Computed values

Formula & Space group & Case & Method & Remark & Result \\
\hline
SiMe3(OMe) adsorbed on Si(100)-(2×1), with one OH and one H on each dimer, and every OH on the same side of the row & - & non-dissociative adsorption, θ = 0.85 nm⁻² & ωB97M-V//r2SCAN+rVV10 & not checked against measurements & electronic adsorption energy ΔE$_{ads}$, exothermic negative -0.71 eV \\
monoclinic (P21/c) HfO2 with Sc on 12.5% of the cation sites and Nb on 12.5% of the cation sites & - & stress-free, one quasi-random Hf24Sc4Nb4O64 cell & LDA & not checked against measurements & average high-frequency dielectric constant ε$_∞$ 5.25 \\
gaseous P(tBu)Cl & - & name: (tert-butyl)chlorophosphorus & ωB97M-V//ωB97X-D3(BJ) & not checked against measurements & adiabatic ionisation energy 7.66 eV \\
α-AlF$_3$(01$\bar{1}$2) with one extra AlF$_3$ formula unit & - & ligand transfer F* + SiCl2(CH3)2 → Cl* + SiFCl(CH3)2, which hands Cl to the added Al atom (originally bonded to 5 F), 1.92 nm² supercell & r2SCAN+rVV10 & this method missed its lab check on barriers; the barrier may be largely the molecule's release from another site & activation energy from the adsorbed state 1.67 eV; energy of the TS referenced to the separated reactants 0.70 eV; energy barrier of the back reaction from the adsorbed products 2.26 eV; overall barrier height with desorption, max(E$_j$ − E$_i$) for state j after state i 1.67 eV \\
Mg/Hf co-substituted wurtzite-type AlN with cation fractions x_Mg = 12.5% and x_Hf = 12.5% and the dopants fully segregated to every second cation plane normal to [0001] & - & unstrained Al$_{36}$Mg$_6$Hf$_6$N$_{48}$ supercell & HSE06 & this method missed its lab check & calculated band gap E$_g$ (counting any defect levels) 3.74 eV \\
clean (100) surface of TiN & - & MoCl5 adsorbed on a full inhibitor layer of HCOOH (bound by HCOOH → CHO2* + ½ H2; 5.6 per nm²), surface cell area 1.78 nm² & r2SCAN+rVV10 & the adsorbed precursor is ionized, so this holds only at about one per cell & nearest-neighbour distance from the molecule's Cl to inhibitor H 2.48 Å; height of the precursor Mo atom above the topmost heavy atom of the undisturbed layer 3.3 Å; total Bader charge of the adsorbed molecule -0.75 e \\
wet-etch step in which aqueous H$_2$O$_2$ breaks the Ge-O bond of the GeO$_2$ cluster model GeCl$_3$-OGeH$_3$ while keeping its own O-O bond & - & 3 additional explicit water molecules, 1 M etchant, associative mechanism & ωB97M-V/SMD//B3LYP-D4 & this method missed its lab check & gas-phase electronic contribution to ΔG‡ at 25 °C -24.4 kJ/mol; implicit solvation contribution to the free energy barrier at 25 °C 16.1 kJ/mol; zero-point energy contribution to the Gibbs free energy of activation at 25 °C 6.9 kJ/mol; thermal enthalpy term ΔH‡_therm of the Gibbs energy of activation at 25 °C -3.7 kJ/mol; entropic contribution (−TΔS‡) to the Gibbs free energy of activation at 25 °C 65.0 kJ/mol \\
Mg at the Σ17 (410)[001] symmetric tilt grain boundary in fcc Cu & - & substituting for Cu 2.2 Å from the boundary plane, one solute atom per 0.79 nm² & r²SCAN & this method missed its lab check & segregation energy relative to a substitutional site in bulk Cu (negative = favorable segregation) -0.13 eV \\
interstitial H in amorphous In-Zn-O with an In/Zn atomic ratio of 1/5 & - & Fermi level at the conduction band edge, relative to ½H$_2$ & HSE06 (relaxed in HSE06) & a learned potential made the glass; not checked against measurements & site-to-site standard deviation of the formation energy in charge state +1 0.20 eV; standard deviation of the formation energy over sites in charge state -1 (only hydride configurations counted for charge -1) 0.37 eV \\
solid In(C14H26N3)(Me)2 (C14H26N3 has SMILES CC(C)(C)NCc1ccc(CNC(C)(C)C)[n-]1) & - & molecular crystal, space group P-1, 2 formula units per primitive cell, hypothetical packing copied from the Al analogue & PBE0-D4//rev-vdW-DF2 & the same calculation in rev-vdW-DF2 missed its lab check on differences between like compounds; the real compound may be bridged, and far less volatile & energy of sublimation in the static-lattice approximation 131.1 kJ/mol; sublimation enthalpy at 298 K, estimated as the static lattice energy magnitude minus 2RT 126.1 kJ/mol; D4 term of the sublimation energy excluding zero-point and thermal effects 125.6 kJ/mol \\
P substituting for Ni at the Σ5 (210)[001] symmetric tilt grain boundary in fluorite NiSi$_2$ & - & 1 solute atom per 1.30 nm² & GGA-PBEsol & not checked against measurements; a lower, rearranged form isn't counted & solute segregation energy to the energetically preferred site from a substitutional site in bulk NiSi$_2$ (negative if bound) -1.39 eV \\
thermal ALD of NiSi on Ni/Si-terminated NiSi(111) from Ni(dmap)2, then Si2H6 & - & doses: 10 Pa for 2 s then 100 Pa for 10 s, with 5 s purges, dmap: 1-dimethylamino-2-propoxide & a mean-field microkinetic model on rev-vdW-DF2 (worse than guessing on published processes) & this model missed its lab check; the precursor already loosens a ligand as it lands; the model has no sink for the precursor's carbon, so any that stays limits growth; saturation is unsure, as dense layers rebuild the surface; no growth of NiSi, with solid SiO2 favoured; that may be false, as this functional puts deposition too far uphill; not yet steady & net Ni growth per cycle at 100 °C 0.012 atoms/nm²; net Si growth per cycle at 100 °C 0.00 atoms/nm²; net Ni growth per cycle at 400 °C 0.016 atoms/nm²; net Si growth per cycle at 400 °C 0.032 atoms/nm² \\
reaction Br$_2$ + GaCl$_2$(NH$_2$)(H$_2$O) → NH$_2$Br + GaBrCl$_2$(H$_2$O) in aqueous solution & - & in pure water, 1 M undissociated molecules, continuum solvation only & ωB97M-V/C-PCM//B3LYP-D4 & checked against only a few measurements & Δ$_r$G(25 °C) 38.0 kJ/mol \\
a-InGaZnO$_4$ obtained at a quenching rate of 270 K ps⁻¹ & - & O atom (neighbours Ga at 1.90 Å (which has 5 O), Ga at 2.00 Å (5 O), In at 2.16 Å (4 O); 3.54 Å from the defect) at an O vacancy holding one H (charge 0; as H on metal; the missing O was bonded to 2 In and 1 Ga; nearest metals In at 2.0 Å, Zn at 2.2 Å, Zn at 2.6 Å, Zn at 2.7 Å and Ga at 2.9 Å) & HSE06 on r2SCAN geometries & a learned potential made the glass; it may ionize in a larger cell & site-projected s spin magnetisation (PAW sphere) 0.008 electrons; α minus β p-electron population in the atom's PAW sphere 0.054 electrons \\
the reaction Zn(C2H5)* + H* → Zn* + C2H6* on Ru(0001) & - & - & RPBE//rev-vdW-DF2 & this method puts whole depositions too far uphill & ΔE$_{rxn}$ (species adsorbed separately) 0.08 eV \\
hydroxylated ($\bar{1}$11) surface of monoclinic ZrO$_2$, with 4.5 bridging OH groups per nm² & - & reaction O-H* + MoOCl4 → O-MoOCl3* + HCl, at a gas pressure of 10 Pa, in a 1.33 nm² simulation cell & transition-state theory on r2SCAN+rVV10 & this method missed its lab check on sticking probabilities; a lower path may exist; includes a rearrangement of the surface; the adsorbed product is no minimum & log10(net TOF / s⁻¹) at 150 °C, without competing reactions 4.2; log10(net TOF / s⁻¹) at 250 °C, without competing reactions 4.2; log10(net TOF / s⁻¹) at 350 °C, without competing reactions 4.1; log10(net TOF / s⁻¹) at 450 °C, without competing reactions 4.1 \\
hafnium zirconate (HfZrO$_4$) & Pc & V$_{\mathrm{O}}$–N$_{\mathrm{O}}$ center, polar orthorhombic phase, Hf and Zr in alternate (001) planes, charge 0, spin 1/2, on the O site with 1 Hf and 2 Zr at a mean 2.11 Å and the O site with 2 Hf and 2 Zr at a mean 2.19 Å, about C1 symmetry, nucleus: O with 2 Zr at 2.14 to 2.16 Å and 2 Hf at 2.14 to 2.28 Å, 2.16 Å from the atom with the most spin & HSE06 & - & smallest-magnitude principal value of the ¹⁷O hyperfine tensor -12.9 MHz; ¹⁷O principal hyperfine coupling constant (middle by magnitude) -13.0 MHz; ¹⁷O principal hyperfine coupling constant (largest in magnitude) -19.2 MHz; core-polarisation term of the isotropic ¹⁷O HFCC 1.38 MHz \\
a Si vacancy with added H near the interface of HfO2/SiO2 on Si0.75Ge0.25(001) strained to Si & - & 3.1 Å into the Si0.75Ge0.25 from interface 1, the upper (001) face of Si0.75Ge0.25 against SiO2 & HISS & one site in one model; one charge is only metastable; an unsure charge correction; the same calculation in HSE06 missed its lab check & ε(+1/-4) − E$_{VBM}$, Si$_{0.75}$Ge$_{0.25}$ -0.06 eV; ε(-2/-3) − E$_{VBM}$, Si$_{0.75}$Ge$_{0.25}$ -2.55 eV \\
surface reaction Al(Me-amd)Cl(ads) → Al(Me-amd)(ads) + Cl(ads) on IrAl(110) with mixed Al/Ir termination & - & Me-amd: N,N'-dimethylacetamidinate & rev-vdW-DF2 & this method missed its lab check & forward barrier E$_a$,fwd, referenced to the adsorbed reactant 0.57 eV \\
C & Fd-3m & interstitial Cr, neutral, 1e20 defects/cm³ & PBEsol (partly with r2SCAN force constants) + T-matrix and Boltzmann transport & the same calculation in r2SCAN missed its lab check; from a small supercell, whose images affect the defect strongly; rough, as a distortion around the defect is nearly unstable & lattice thermal conductivity κ$_L$ at 300 K for a boundary mean free path of 20 nm 53.3 W m-1 K-1; lattice thermal conductivity κ$_L$ at 300 K for a boundary mean free path of 100 nm 110 W m-1 K-1; lattice thermal conductivity κ$_L$ at 300 K for a boundary mean free path of 1000 nm 155 W m-1 K-1 \\
gas-phase dissociative ionization e⁻ + SnPhCl3 → SnPhCl2⁺ + Cl + 2 e⁻ & - & - & r2SCAN-D4//ωB97X-D3(BJ) & not checked against measurements & thermodynamic threshold energy at 0 K 11.13 eV \\
amorphous In-Nb-O (In:Nb = 5:1) & - & - & r²SCAN & a learned potential made the glass; not checked against measurements & share of linked metal-oxygen polyhedra that share a corner 70 %; share of linked metal-oxygen polyhedra that share an edge 29 %; share of linked metal-oxygen polyhedra that share a face 1 % \\
rock salt AlN with Yb on 8.33% of the cation sites & - & stress-free, one quasi-random Al44Yb4N48 cell & r2SCAN+rVV10 & - & crystal volume per cation-sublattice site 17.47 Å³ \\
alpha-gallium mononitride & - & Co$_{\mathrm{i}}$ center, charge +2, spin 3/2, about C3v symmetry, nucleus: Ga with 4 N at 1.90 to 2.02 Å and 1 Co at 2.58 Å, 2.58 Å from the atom with the most spin, mean of 3 alike & HSE06 & the sign means little, as η is near 1 & ⁶⁹Ga quadrupole coupling constant -27.5 MHz; EFG asymmetry (V$_{xx}$ − V$_{yy}$)/V$_{zz}$ 0.99 \\
4H-carborundum & - & C$_{\mathrm{i}}$ center, 4H polytype, charge 0, Cs symmetry, local vibrational mode: the highest of 4, mainly a stretch of C-C & r²SCAN & the ground state's spin is unsure & proportion of the vibrational mode's kinetic energy localised on one carbon atom 1.36 Å from the defect's carbon 0.52; fraction of the mode's kinetic energy localized on the defect's C atom 0.48; angle between the c axis and the displacement of the defect C atom 58 deg \\
gas-phase dissociation SiMe2(CF3) → SiMe(CF3) + CH3 & - & - & PBE0-D3(BJ)//ωB97X-D3(BJ) & not checked against measurements & bond cleavage energy at 0 K 2.86 eV \\
m-hafnium(IV) oxide & - & N$_{\mathrm{O}}$ center, O site with CN = 3, q = -1, defect conc. 1E20/cm3, excl. free-carrier scattering, direction-averaged & HSE06 (partly with r2SCAN force constants) + T-matrix and Boltzmann transport & the same calculation in r2SCAN missed its lab check on dopants that give free carriers; the defect's scattering is probably a little low; the host's anharmonic force constants fit less well than usual & relative lowering of the 300 K lattice thermal conductivity 2.9 %; additional thermal resistivity at 300 K 2.3 m K/kW \\
amorphous In-Zn-O with In:Zn = 2:1 & - & O atom (bonded to 3 In and 1 Zn at 2.10 to 2.23 Å), defect-free, melt-quenched sample 2 & r2SCAN with semicore states & such values missed their lab check; a learned potential made the glass & ¹⁷O NMR quadrupolar coupling parameter C_Q 3.00 MHz \\
ligand-exchange reaction NbF$_5$ + Al(N(CH$_3$)$_2$)3 → Nb(N(CH$_3$)$_2$)F$_4$ + Al(N(CH$_3$)$_2$)2F in the gas phase & - & - & r2SCAN-D4//ωB97X-D3(BJ) & not checked against measurements & ΔH$_r$(T = 298 K) -59.3 kJ/mol \\
wurtzite Al$_{0.75}$Sc$_{0.25}$N with Be on 4.17% of the cation sites and O on 4.17% of the anion sites & - & zero stress, single Al$_{34}$Sc$_{12}$Be$_2$N$_{46}$O$_2$ SQS, lowest-energy unconstrained switching path found, 48 f.u. reversed & LDA & not checked against measurements & activation barrier for ferroelectric switching 62.8 meV per formula unit \\
the reaction HCl* + O* → OH* + Cl* on Al-terminated γ-TiAl(110) & - & - & harmonic transition-state theory on optB88-vdW//rev-vdW-DF2 & the same calculation in rev-vdW-DF2 missed its lab check on barriers & log10(k$_f$/s⁻¹) at 200 °C, per site at unit coverages 10.7; log10(k$_f$/s⁻¹) at 300 °C, per site at unit coverages 10.9; log10(k$_f$/s⁻¹) at 400 °C, per site at unit coverages 11.0 \\
wurtzite GaN with Mg on 4.17% of the cation sites and O on 4.17% of the anion sites & - & σ = 0, Ga$_{46}$Mg$_2$N$_{46}$O$_2$ SQS (one configuration), homogeneous P reversal, wurtzite → h-BN-like → inverted wurtzite & r2SCAN+rVV10 & - & transition-state cell volume normalised by the number of cation sites 22.21 Å³; axial ratio c/a of the saddle-point configuration 1.414; calculated band gap E$_g$ (at the transition state) 1.89 eV \\